Simulation summary

Task: estimate the r2SCAN+rVV10 result for Ta₂NiTeSe₄ (Cmcm).
Answer: mean Bader charge (Ni) -0.03 e, mean Bader charge (Ta) 1.75 e, mean Bader charge (Te) -0.36 e and mean Bader charge (Se) -0.77 e

Q: What does r2SCAN+rVV10 give for BiInS₂ (P2₁/m)?
A: The mean Bader charge (Bi) is 0.51 e, the mean Bader charge (In) is 1.43 e and the mean Bader charge (S) is -0.97 e.

Task: estimate the r2SCAN+U+rVV10 result for Tl₂CoBr₄ (P2₁/m).
Answer: mean Bader charge (Tl) 0.71 e, mean Bader charge (Co) 1.05 e and mean Bader charge (Br) -0.62 e

Task: estimate the r2SCAN+U result for Rb₂U₃NpO₁₂ (C2/m).
Answer: mean Bader charge (Rb) 0.92 e, mean Bader charge (U) 2.99 e, mean Bader charge (Np) 2.75 e and mean Bader charge (O) -1.13 e

Q: What does r2SCAN+rVV10 give for Hf₅P₂Te₄ (R3̄m)?
A: The mean Bader charge (Hf) is 1.62 e, the mean Bader charge (P) is -1.95 e and the mean Bader charge (Te) is -1.05 e.

Task: estimate the DFT (r2SCAN) result for Ni₃PdPt₃ (R3̄).
Answer: mean Bader charge (Ni) 0.35 e, mean Bader charge (Pd) -0.07 e and mean Bader charge (Pt) -0.33 e

Task: estimate the DFT (r2SCAN) result for Sr₂NiZn₆Ga (R3̄m).
Answer: mean Bader charge (Sr) 1.36 e, mean Bader charge (Ni) -0.65 e, mean Bader charge (Zn) -0.25 e and mean Bader charge (Ga) -0.60 e

Q: What does DFT (r2SCAN) give for ordered Ba₀.₅Ca₀.₅RuGe (P4mm)?
A: The mean Bader charge (Ba) is 1.13 e, the mean Bader charge (Ca) is 1.31 e, the mean Bader charge (Ru) is -0.64 e and the mean Bader charge (Ge) is -0.58 e.